| crystal | space group | theory | remark | result |
|---|---|---|---|---|
| Ta3W2Mo | Cmm2 | DFT (r2SCAN) | - | calculated band-gap energy 0.00 eV |
| BeHg3S4 | I-42m, tetragonal | rVV10 | doubtful: the gap is so narrow that the bands may be inverted | hole effective mass (harmonic mean over directions) 0.108 m_e |
| TaW3Nb2 | Cmm2, orthorhombic | DFT-PBEsol | - | cell volume per atom 16.5 Å³ per atom |
| Sr2Au4ZnAgAl4 | C2/m, monoclinic | PET-OMat-S (machine-learned potential) | - | ΔHf -0.53 eV atom⁻¹ |